Calculated properties

Al3 In1 P4 [P$\bar{4}$3m], substitutional Ce impurity at the Al site, chemically ordered alloy / DD-RSH-CAM / nearest-neighbour Ce–P distance, charge state 0 2.73 angstrom / displacement of Ce from the lattice site in charge state 0 0.08 angstrom
dissociation of adsorbed N$_2$H$_4$ into adsorbed NH$_2$NH and H on I-precovered Mo(321) (6.3 I atoms per nm²), surface cell area 1.11 nm² / harmonic transition-state theory on rev-vdW-DF2 (remark: this method missed its lab check on clean surfaces' barriers; the barrier may be too high, as the path starts above the reactants' lowest state) / lg(k$_{fwd}$/s⁻¹) at 200 °C 7.9 / lg(k$_{fwd}$/s⁻¹) at 300 °C 8.7 / lg(k$_{fwd}$/s⁻¹) at 400 °C 9.4 / 300 °C reverse rate constant per site at unit coverages, log10(k/s⁻¹) 1.1
a single Si adatom on monolayer 1T-HfSe2 / transition-state theory on rev-vdW-DF2 with r2SCAN+rVV10's prefactor (remark: the same calculation in r2SCAN+rVV10 missed its lab check on barriers) / per-path rate constant for hopping in the lowest-barrier direction at 25 °C 2700 s⁻¹ / per-path rate constant for hopping in the lowest-barrier direction at 100 °C 200000 s⁻¹ / per-path rate constant for hopping in the lowest-barrier direction at 250 °C 2.8e+07 s⁻¹ / per-path rate constant for hopping in the lowest-barrier direction at 400 °C 4.3e+08 s⁻¹
amorphous In-Zn oxide (In:Zn = 1:2), O atom (bonded to 4 Zn; 3.92 Å from the defect) at interstitial H (charge +1; as a hydroxyl; nearest metals Zn at 2.3 Å, Zn at 2.5 Å, Zn at 2.5 Å, In at 2.6 Å and Zn at 2.7 Å) / DFT (r2SCAN) (remark: such values missed their lab check; a learned potential made the glass) / ¹⁷O quadrupole coupling C_Q (eQV_zz/h) 1.25 MHz / EFG tensor asymmetry 0.78
monoclinic hafnium oxide, pair made of a substitutional Zr impurity at the Hf site and a vacant O site, charge +1, spin 1/2, on the O site with 3 Hf at a mean 2.08 Å, about C1 symmetry, nucleus: O with 4 Hf at 2.10 to 2.29 Å, 6.01 Å from the atom with the most spin / r2SCAN on HSE06 geometries / ¹⁷O nuclear quadrupole coupling e²Qq/h -1.01 MHz / ∫(ρ↑ − ρ↓) dV over the atom's Voronoi cell 0.011 electrons
a-InGaO (In:Ga = 1:2), O atom (bonded to 1 In and 2 Ga at 1.89 to 2.11 Å) (the higher in coupling of 2 such), pristine, quenched model 5 / DFT (r2SCAN) (remark: such values missed their lab check; a learned potential made the glass) / ¹⁷O quadrupole coupling C_Q (eQV_zz/h) 4.52 MHz / EFG tensor asymmetry 0.89
Cr at the Rh(111)/TiN(111) coincidence interface with Ti-terminated TiN, 1 solute per 1.00 nm², 16:13 surface unit cell match, twist angle 13.9°, TiN strain -0.4% and -0.4% / DFT (PBEsol) (remark: the same calculation in r2SCAN missed its lab check; an idealized interface, with no sites tried inside the TiN; the conductor would break within itself first) / Rice-Wang change in work of separation per solute atom, solute on the TiN fracture surface (negative if embrittling) 1.82 eV
bare Si(111), with adatoms and rest atoms (2×2), surface Si atom (bonded to 4 Si, and to O of the adsorbate; level with the adsorbate-free surface's top heavy atom) beside intact adsorbed EtOH, coverage 0.65 per nm² / r2SCAN ΔSCF on r2SCAN+rVV10 geometries (remark: the real surface's full reconstruction is left out) / E$_B$(Si 2p3/2) (adsorbate-free surface E$_{vac}$ = 0, calibrated to one experimental line) 105.24 eV / XPS chemical shift of Si 2p3/2 from the substrate component 1.16 eV / initial-state contribution to the Si 2p3/2 core-level shift relative to the substrate peak 1.28 eV / final-state contribution to the Si 2p3/2 core-level shift relative to the substrate peak -0.12 eV